DFT results

Si–N bond cleavage in Si(NHSiH3)2F-NHSiH3 (a silicon nitride cluster model) by OH⁻ with N(CH3)4⁺ in aqueous solution (associative mechanism, 3 additional explicit waters, preformed etchant complex at 1 mol/L) was studied in LC-ωPBE-D3(BJ)/SMD//B3LYP-D4 (remark: this method missed its lab check; in ωB97M-V/SMD it lies below a neighboring minimum, so is no barrier from that side), where its Gibbs free energy of the second transition state (H transfer) relative to the separated reactants at 25 °C equals 8.7 kJ mol⁻¹. Within ωB97X-D3(BJ), gaseous GaCl2Br (name: bromodichlorogallium) is found to have a Ga Hirshfeld charge of 0.50 e, a Hirshfeld atomic charge of each Cl of -0.18 e and a Br Hirshfeld charge of -0.14 e. Within LC-ωPBE-D3(BJ)/SMD//B3LYP-D4, the Si-Si bond-breaking attack of HF2⁻(aq) on the SiH2F-SiH3 cluster model of silicon (3 additional explicit H₂O, etchant at 1 mol L⁻¹, associative reaction path) (remark: this method missed its lab check; in ωB97M-V/SMD it lies below a neighboring minimum, so is no barrier from that side) is found to have a Gibbs energy at 25 °C of the third activated complex (formation of the Si–F bond and transfer of hydrogen) taking the separated reactants as zero of 82.5 kJ mol⁻¹ and a G_rel of the 4th TS (2 hydrogen transfers, 25 °C, zero at separated reactants) of 56.7 kJ mol⁻¹. Ca-doped rocksalt GaN with 6.25% cation substitution and charge-compensating vacancies on 2.08% of the nitrogen sites (0 GPa, Ga45Ca3N47 quasirandom supercell, single configuration) was studied in HSE06 on r2SCAN+rVV10 geometries (remark: not checked against measurements), where its valence band top measured from that of the wurtzite phase, using anion alignment equals 0.15 eV and its ΔE_c relative to wurtzite (anion-aligned) equals 0.46 eV. Ru5/Cu(111) (most stable configuration found, no reaction with the surface) was studied in RPBE (remark: the same calculation in r2SCAN+rVV10 missed its lab check; the program warned about an electronic state; its magnetic state differs between methods), where its island binding energy per atom with respect to well-separated adatoms (> 0 if bound) equals 1.46 eV, its E_detach (one atom to an isolated adatom) equals 1.35 eV, its energy per atom relative to the bulk metal equals 1.79 eV, its per-atom atomisation energy of the adsorbed cluster into gas-phase atoms, leaving the clean slab equals 4.19 eV and its ΔE of fission into supported clusters of size 3 and 2 equals 2.09 eV. Within DFT (LDA), rutile-phase TiO2 ((100) film clamped to the lattice of RhO2, space group Pnn2, the ideal rutile cell's axes) (remark: the same calculation in r2SCAN+rVV10 missed its lab check; the cell is polar, so this may be a frozen ferroelectric's response; r2SCAN+rVV10 missed a lab check of how strain shifts anatase's soft mode; undoped rutile TiO2 comes out much too soft) is found to have a polar soft-mode frequency ω_SM along a of 153 cm⁻¹, a polar soft-mode frequency ω_SM along b of 164 cm⁻¹, an ω_soft (E ∥ c) of 186 cm⁻¹, a ratio of the soft-mode dielectric strength to the ionic permittivity along a of 0.94, a Δε_soft/ε_ion along b of 0.93 and a relative contribution of the soft mode to the lattice dielectric constant along c of 0.99. tungsten (space group Im-3m) (fully relaxed (112)[11-1] shear deformation) was studied in DFT (r2SCAN), where its relative change in shear-plane spacing at 21% shear strain equals 3.8 %, its relative change in shear-plane spacing at 24.5% shear strain equals 4.3 % and its relative change in shear-plane spacing at 28% shear strain equals 4.8 %. The etch step (*Si)2(*SiH)Si(CH3) + HF(g) → (*Si)2SiF(CH3) + *SiH2 (HF breaking the Si-Si dimer bond) on silicon (100) surface in the 2×1 reconstruction with one hydrogen atom at each end of every dimer (1.18 nm² supercell) was studied in r2SCAN+rVV10, where its Si-F distance at the transition state (a bond that the reaction forms) equals 2.08 Å, its Si-H distance at the transition state (a bond that the reaction forms) equals 1.86 Å, its scissile F–H bond length in the transition structure equals 1.11 angstrom, its TS bond distance of the Si–Si bond cleaved in the reaction equals 3.10 angstrom and its lower limit for the imaginary reaction-coordinate frequency of the activated complex equals 627 cm⁻¹. Within r2SCAN+rVV10, the reaction O-H* + Ir(acac)3 → O-Ir(acac)2* + Hacac (first ligand exchange) on hydroxylated m-HfO2(-111), OH_t = 2.3 nm⁻² and OH_br = 2.3 nm⁻² (t = terminal, br = bridging) (surface cell area 1.31 nm²) (remark: this method missed its lab check on barriers; crowded by its periodic images) is found to have a surface reaction barrier from the adsorbed reactant, E_act of 1.68 eV and a reverse barrier (from the adsorbed state) of 2.57 eV. The reaction GeCl4(g) → GeCl3* + Cl* (dissociative adsorption; GeCl3 goes to the Si atom and Cl to the Ge atom) at neighbouring atoms of two dimers in one row (bare Si and bare Ge) on H-terminated Si(001)-(2×1) except at the reaction site (surface cell area 2.36 nm²) was studied in r2SCAN+rVV10, where its d(Ge–Si) at the TS (bond formed) equals 2.96 angstrom, its d(Cl–Ge) at the TS (bond formed) equals 3.49 angstrom, its d(Ge–Cl) at the TS (bond cleaved) equals 2.17 angstrom and its lower bound on the size of the imaginary frequency along the reaction coordinate at the TS equals 83 cm⁻¹. Within r2SCAN+rVV10, Ba-doped monoclinic HfO2 (P21/c) with Ba on 6.25% of cation sites and charge-compensating vacancies on 3.12% of O sites (epitaxial constraint: polar phase (001), biaxial strain +2%, orientation of lowest energy for this phase, 1 SQS, Hf30Ba2O62) (remark: the monoclinic phase is strongly distorted) is found to have an effective coordination of Ba atoms of 6.2, a mean bond length around Ba of 2.582 angstrom, an effective coordination of Hf atoms of 6.3, a mean bond length around Hf of 2.115 angstrom, an effective coordination of O atoms of 3.2 and a mean bond length around O of 2.119 angstrom. Within DFT (LDA), polar orthorhombic (Pca21) ZrO2 with Sc on 6.25% of the cation sites and compensating vacancies on 1.56% of the O sites (epitaxial constraint: polar phase (001), biaxial strain +3%, orientation of lowest energy for this phase, 1 SQS, Zr30Sc2O63) (remark: not checked against measurements) is found to have a shortest axis of the pseudocubic unit cell of 4.912 angstrom, a middle pseudocubic lattice parameter of 5.166 angstrom and a longest pseudocubic lattice constant of 5.357 angstrom.